Simulation summary

r2SCAN run on Pt5TlSi [P4/mmm] finished: spin polarisation of the current, negative for the minority spin = 0.0 %, lowest plasma frequency of any direction = 3.62 eV, highest plasma frequency of any direction = 4.86 eV, resistivity times mean free path = 14.7 10⁻¹⁶ Ω m², resistivity times mean free path, along the best axis = 13.0 10⁻¹⁶ Ω m², resistivity times mean free path, along the worst axis = 19.6 10⁻¹⁶ Ω m²
r2SCAN run on orthorhombic MoPt2Si3 [Pmc2_1, orthorhombic] finished: spin polarisation of the current, negative for the minority spin = 0.0 %, lowest plasma frequency of any direction = 2.55 eV, highest plasma frequency of any direction = 4.20 eV, resistivity times mean free path = 25.0 10⁻¹⁶ Ω m², resistivity times mean free path, along the best axis = 19.5 10⁻¹⁶ Ω m², resistivity times mean free path, along the worst axis = 50.3 10⁻¹⁶ Ω m²
PBE run on hexagonal GaLa3 [P6_3/mmc, hexagonal] finished: spin polarisation of the current, negative for the minority spin = 0.0 %
r2SCAN run on orthorhombic PtSiY [Pnma, orthorhombic] finished: spin polarisation of the current, negative for the minority spin = 0.0 %, lowest plasma frequency of any direction = 3.32 eV, highest plasma frequency of any direction = 5.06 eV, resistivity times mean free path = 17.1 10⁻¹⁶ Ω m², resistivity times mean free path, along the best axis = 10.7 10⁻¹⁶ Ω m², resistivity times mean free path, along the worst axis = 24.9 10⁻¹⁶ Ω m²